Simulation summary

According to HSE06, Cd on Ga's site next to Mn on Ga's site in wurtzite GaN [P63mc] (charge +1, spin 1, about Cs symmetry, nucleus: Ga with 4 N at 1.92 to 2.02 Å, 3.19 Å from the atom with the most spin, mean of 2 alike) (remark: the isotropic part lacks core polarization) has a smallest-magnitude principal value of the ⁶⁹Ga hyperfine tensor of 25.6 MHz, a gallium-69 hyperfine parameter along the principal axis of second-strongest coupling of 25.9 MHz and a principal value of A(⁶⁹Ga) with the greatest magnitude of 31.5 MHz.
At the HSE06 level, the S–H complex (S(As)–H(i)) in zinc-blende GaAs (charge +1, spin 1/2, about C3v symmetry, nucleus: Ga with 1 H at 1.76 Å and 3 As at 2.42 Å, 3.36 Å from the atom with the most spin) (remark: this charge is never the stable one; the isotropic part lacks core polarization) shows a smallest-magnitude principal value of the ⁶⁹Ga hyperfine tensor of 333 MHz, a gallium-69 hyperfine parameter along the principal axis of second-strongest coupling of 333 MHz and a principal value of A(⁶⁹Ga) with the greatest magnitude of 601 MHz.
At the HSE06 level, the Ga–Li complex (GaMg–LiMg) in rock-salt MgO (charge +1, spin 1/2, about Cs symmetry, nucleus: Ga with 6 O at 1.99 to 2.06 Å, part of the defect, 3.61 Å from the atom with the most spin) (remark: HSE06, which gave the structure, may spread the hole too far; the isotropic part lacks core polarization) shows a smallest-magnitude principal value of the ⁶⁹Ga hyperfine tensor of -3.49 MHz, a gallium-69 hyperfine parameter along the principal axis of second-strongest coupling of -4.44 MHz and a principal value of A(⁶⁹Ga) with the greatest magnitude of -4.56 MHz.
According to HSE06, the Sn–O complex (Sn(Ga)–O(i)) in beta-Ga2O3 [C2/m, monoclinic] (charge 0, spin 1/2, on the Ga site with 6 O at a mean 2.00 Å, about C1 symmetry, nucleus: Ga with 6 O at 1.93 to 2.10 Å, 2.77 Å from the atom with the most spin) (remark: this charge is never the stable one; the isotropic part lacks core polarization) has a smallest-magnitude principal value of the ⁶⁹Ga hyperfine tensor of -15.9 MHz, a gallium-69 hyperfine parameter along the principal axis of second-strongest coupling of -16.6 MHz and a principal value of A(⁶⁹Ga) with the greatest magnitude of -17.4 MHz.